First-principles data

When YRhBi2 in P4/nmm is calculated with r2SCAN+rVV10, the average volume per atom is 24.3 Å3/atom. We ran r²SCAN on SeTi2 in C2/m and found that its occupation n_3d per Ti atom is 3.0, its occupied Ti 3d band centre relative to E_F is -1.52 eV, its occupation n_4p per Se atom is 4.6 and its occupied Se 4p band centre relative to E_F is -4.64 eV.